Computed values

amorphous AlOF model, ligand transfer F* + Ga(NMe2)3 → NMe2* + GaF(NMe2)2, which hands NMe2 to a top Al atom (originally bonded to 4 F and 2 O), 1.39 nm² surface cell | RPBE//r2SCAN+rVV10 (remark: r2SCAN+rVV10 missed its lab check on barriers; a higher saddle may lie on the way; a lower path may exist; one site of one small amorphous model; the barrier may be largely the molecule's release from another site; the starting site has a lower form) | activation energy from the adsorbed state: 3.09 eV | relative energy of the transition state, with the separated reactants as zero: 1.90 eV | reverse barrier from the adsorbed products: 2.14 eV | overall energy barrier, desorption included (largest energy rise from any state to any later state): 3.09 eV
MgO (magnesia) (Fm-3m), substitutional nickel impurity at the magnesium site (NiMg), charge +1, spin 1/2, about D4h symmetry, nucleus: O with 1 Ni at 1.95 Å and 5 Mg at 2.11 to 2.31 Å, 1.95 Å from the atom with the most spin, mean of 4 alike | HSE06 | isotropic hyperfine parameter a for ¹⁷O: -8.41 MHz | anisotropic ¹⁷O hyperfine coupling constant b (A∥ = a + 2b): 2.87 MHz | electric quadrupole interaction constant eQV_zz/h of O-17: -5.67 MHz | asymmetry of the EFG tensor: 0.04 | net spin within the atom's Voronoi cell: -0.028 electrons | l = 0 projected spin population in the atom's PAW sphere: 0.001 electrons